First-principles data

Calculations on a N substitutional on O paired with a Ca substitutional on Al in corundum (Al2O3) (charge -1, spin 1/2, about C1 symmetry, nucleus: O with 4 Al at 1.85 to 1.99 Å, 2.59 Å from the atom with the most spin) with DD-PBE0 on HSE06 geometries yield an isotropic ¹⁷O hyperfine constant A_iso of -14.1 MHz, an A_dip(¹⁷O) (A∥ = A_iso + 2A_dip) of -6.49 MHz, a ¹⁷O quadrupolar coupling constant C_Q of 2.45 MHz and a spin density integrated over the atom's Voronoi cell of 0.035 electrons.
Calculations on an Au substitutional on Ga in indium gallium zinc oxide InGaZnO4 in P2/m, No. 10 (Ga and Zn ordered in rows, charge -1, spin 1/2, about Cs symmetry, nucleus: O with 1 Ga at 1.82 Å, 2 Zn at 1.92 to 2.12 Å and 1 Au at 2.26 Å, 2.26 Å from the atom with the most spin, mean of 2 alike) with DD-PBE0 on HSE06 geometries yield an isotropic ¹⁷O hyperfine constant A_iso of -50.4 MHz, an A_dip(¹⁷O) (A∥ = A_iso + 2A_dip) of -16.2 MHz, a ¹⁷O quadrupolar coupling constant C_Q of 3.29 MHz and a spin density integrated over the atom's Voronoi cell of 0.094 electrons.
Calculations on Cu at an interstitial site paired with a Si substitutional on Hf in monoclinic HfO2 (charge +2, spin 1/2, about C1 symmetry, nucleus: O with 1 Cu at 1.95 Å and 3 Hf at 2.13 to 2.27 Å, 1.95 Å from the atom with the most spin) with DD-PBE0 on HSE06 geometries yield an isotropic ¹⁷O hyperfine constant A_iso of -35.0 MHz, an A_dip(¹⁷O) (A∥ = A_iso + 2A_dip) of -14.8 MHz, a ¹⁷O quadrupolar coupling constant C_Q of -3.32 MHz and a spin density integrated over the atom's Voronoi cell of 0.081 electrons.
Calculations on C on O's site next to Si on Zr's site in monoclinic ZrO2 in P21/c (charge +3, spin 1/2, on the O site with 3 Zr at a mean 2.09 Å, about C1 symmetry, nucleus: O with 1 C at 1.33 Å and 2 Zr at 2.13 to 2.35 Å, 1.33 Å from the atom with the most spin) with DD-PBE0 on HSE06 geometries yield an isotropic ¹⁷O hyperfine constant A_iso of -16.2 MHz, an A_dip(¹⁷O) (A∥ = A_iso + 2A_dip) of -21.3 MHz, a ¹⁷O quadrupolar coupling constant C_Q of -7.26 MHz and a spin density integrated over the atom's Voronoi cell of 0.126 electrons.
Calculations on a Pd substitutional on Ga in β-Ga2O3 in C2/m, No. 12 (charge 0, spin 1/2, on the Ga site with 6 O at a mean 2.00 Å, about C1 symmetry, nucleus: O with 3 Ga at 1.88 to 2.10 Å and 1 Pd at 2.06 Å, 2.06 Å from the atom with the most spin) with PBEsol on HSE06 geometries yield an isotropic ¹⁷O hyperfine constant A_iso of -19.6 MHz, an A_dip(¹⁷O) (A∥ = A_iso + 2A_dip) of -5.03 MHz, a ¹⁷O quadrupolar coupling constant C_Q of -2.88 MHz and a spin density integrated over the atom's Voronoi cell of 0.028 electrons.
With PBEsol on HSE06 geometries, we obtain for a Bi substitutional on Sn in rutile SnO2 (charge 0, spin 1/2, about D2h symmetry, nucleus: O with 2 Sn at 2.04 Å and 1 Bi at 2.16 Å, 2.16 Å from the atom with the most spin, mean of 2 alike) an isotropic ¹⁷O hyperfine constant A_iso of -69.1 MHz, an A_dip(¹⁷O) (A∥ = A_iso + 2A_dip) of -11.3 MHz, a ¹⁷O quadrupolar coupling constant C_Q of 6.55 MHz and a spin density integrated over the atom's Voronoi cell of 0.076 electrons.
Calculations on the O self-interstitial paired with a Si substitutional on Hf in hafnium zirconium oxide HfZrO4 in Pc, No. 7 (polar orthorhombic phase, Hf and Zr in alternate (001) planes, charge +1, spin 1/2, about C1 symmetry, nucleus: O with 1 Si at 1.88 Å, 1 Hf at 2.09 Å and 1 Zr at 2.19 Å, 2.43 Å from the atom with the most spin) with DD-PBE0 on HSE06 geometries (remark: this charge is never the stable one) yield an isotropic ¹⁷O hyperfine constant A_iso of -1.85 MHz, an A_dip(¹⁷O) (A∥ = A_iso + 2A_dip) of -5.38 MHz, a ¹⁷O quadrupolar coupling constant C_Q of -3.44 MHz and a spin density integrated over the atom's Voronoi cell of 0.029 electrons.
With r2SCAN on HSE06 geometries, we obtain for Os on Si's site in alpha-quartz SiO2 in P3221 (charge +2, spin 1, about C2 symmetry, nucleus: O with 2 Si at 1.58 to 1.62 Å, 3.95 Å from the atom with the most spin, mean of 2 alike) (remark: the ground state is unsure; in a test radical the isotropic part was over 25% off the all-electron value) an isotropic ¹⁷O hyperfine constant A_iso of -0.53 MHz and an A_dip(¹⁷O) (A∥ = A_iso + 2A_dip) of -0.69 MHz.
Calculations on Ge on Y's site next to Si on Y's site in cubic Y2O3 in Ia-3 (charge +1, spin 1/2, on the Y site with 6 O at a mean 2.28 Å and the Y site with 6 O at a mean 2.28 Å, about C1 symmetry, nucleus: O with 3 Y at 2.17 to 2.24 Å, 2.59 Å from the atom with the most spin, the higher in isotropic coupling's size of 2 such) with PBEsol on HSE06 geometries (remark: this charge is never the stable one) yield an isotropic ¹⁷O hyperfine constant A_iso of -38.4 MHz, an A_dip(¹⁷O) (A∥ = A_iso + 2A_dip) of -10.8 MHz, a ¹⁷O quadrupolar coupling constant C_Q of -2.19 MHz and a spin density integrated over the atom's Voronoi cell of 0.087 electrons.
Calculations on Y on Zr's site next to a vacancy of O in ZrSiO4 in I41/amd (charge 0, spin 1/2, about Cs symmetry, nucleus: O with 1 Si at 1.62 Å, 1 Zr at 2.12 Å and 1 Y at 2.34 Å, 3.53 Å from the atom with the most spin, mean of 2 alike) with HSE06 hybrid DFT (remark: this charge is never the stable one) yield an isotropic ¹⁷O hyperfine constant A_iso of -4.02 MHz, an A_dip(¹⁷O) (A∥ = A_iso + 2A_dip) of -1.77 MHz, a ¹⁷O quadrupolar coupling constant C_Q of -3.19 MHz, an asymmetry parameter η of 0.12, a spin density integrated over the atom's Voronoi cell of 0.018 electrons and a spin-up minus spin-down s occupation in the atom's PAW sphere of 0.001 electrons.
With r2SCAN on HSE06 geometries, we obtain for a Zn substitutional on Hf in hafnon (HfSiO4) (charge -1, spin 1/2, about Cs symmetry, nucleus: O with 1 Si at 1.57 Å and 1 Hf at 2.09 Å, 2.54 Å from the atom with the most spin) (remark: this charge is never the stable one; in a test radical the isotropic part was over 25% off the all-electron value) an isotropic ¹⁷O hyperfine constant A_iso of -19.1 MHz and an A_dip(¹⁷O) (A∥ = A_iso + 2A_dip) of -20.8 MHz.
Calculations on a vanadium substitutional on Mg in periclase (MgO) (charge 0, spin 3/2, about Oh symmetry, nucleus: O with 5 Mg at 2.08 to 2.11 Å and 1 V at 2.14 Å, 2.14 Å from the atom with the most spin, mean of 6 alike) with r2SCAN on HSE06 geometries (remark: in a test radical the isotropic part was over 25% off the all-electron value) yield an isotropic ¹⁷O hyperfine constant A_iso of -0.97 MHz and an A_dip(¹⁷O) (A∥ = A_iso + 2A_dip) of 0.91 MHz.
With PBEsol on HSE06 geometries, we obtain for a Zn substitutional on Ge in rutile GeO2 in P42/mnm, No. 136 (charge 0, spin 1, about Cs symmetry, nucleus: O with 2 Ge at 1.81 to 1.83 Å and 1 Zn at 1.95 Å, 4.04 Å from the atom with the most spin) (remark: another electronic state than HSE06's) an isotropic ¹⁷O hyperfine constant A_iso of -8.88 MHz, an A_dip(¹⁷O) (A∥ = A_iso + 2A_dip) of -7.20 MHz, a ¹⁷O quadrupolar coupling constant C_Q of 7.23 MHz and a spin density integrated over the atom's Voronoi cell of 0.112 electrons.
Calculations on a Mo substitutional on Ti in tetragonal SrTiO3 in I4/mcm, No. 140 (charge +1, spin 1/2, about C1 symmetry, nucleus: O with 1 Ti at 1.93 Å, 1 Mo at 2.00 Å and 2 Sr at 2.70 to 2.76 Å, 2.0 Å from the atom with the most spin) with HSE06 hybrid DFT (remark: some of the distortion may be the host's own) yield an isotropic ¹⁷O hyperfine constant A_iso of 0.73 MHz, an A_dip(¹⁷O) (A∥ = A_iso + 2A_dip) of -5.98 MHz, a ¹⁷O quadrupolar coupling constant C_Q of -1.93 MHz, an asymmetry parameter η of 0.27, a spin density integrated over the atom's Voronoi cell of 0.045 electrons and a p contribution to the site's PAW-sphere spin magnetisation of 0.020 electrons.
Calculations on a Ni substitutional on Ti in anatase (TiO2) (charge +1, spin 1/2, about Cs symmetry, nucleus: O with 1 Ni at 1.84 Å and 2 Ti at 2.17 to 2.39 Å, with the most spin) with PBEsol on HSE06 geometries (remark: a lower, rearranged state exists) yield an isotropic ¹⁷O hyperfine constant A_iso of -28.6 MHz, an A_dip(¹⁷O) (A∥ = A_iso + 2A_dip) of -102 MHz, a ¹⁷O quadrupolar coupling constant C_Q of -7.81 MHz and a spin density integrated over the atom's Voronoi cell of 0.712 electrons.
Calculations on Ag on Zn's site next to Ga on Zn's site in wurtzite ZnO in P63mc (charge +1, spin 1/2, about C1 symmetry, nucleus: O with 3 Zn at 1.94 to 1.99 Å and 1 Ag at 2.08 Å, 2.08 Å from the atom with the most spin) with DD-PBE0 on HSE06 geometries yield an isotropic ¹⁷O hyperfine constant A_iso of -18.7 MHz, an A_dip(¹⁷O) (A∥ = A_iso + 2A_dip) of -23.1 MHz, a ¹⁷O quadrupolar coupling constant C_Q of -1.92 MHz and a spin density integrated over the atom's Voronoi cell of 0.136 electrons.
Calculations on a Be substitutional on In in c-In2O3 (charge +1, spin 1, on the In site with 6 O at a mean 2.19 Å, about C1 symmetry, nucleus: O with 4 In at 2.16 to 2.29 Å, 2.62 Å from the atom with the most spin) with PBEsol on HSE06 geometries (remark: a lower, rearranged state exists) yield an isotropic ¹⁷O hyperfine constant A_iso of -5.29 MHz, an A_dip(¹⁷O) (A∥ = A_iso + 2A_dip) of -13.3 MHz, a ¹⁷O quadrupolar coupling constant C_Q of -1.97 MHz and a spin density integrated over the atom's Voronoi cell of 0.168 electrons.